Q: What does r²SCAN give for Li2MgF4 (Imma)?
A: The capacity for Li of the first step of oxidation is 469 mAh/g and the capacity for Li of the first step of reduction is 469 mAh/g.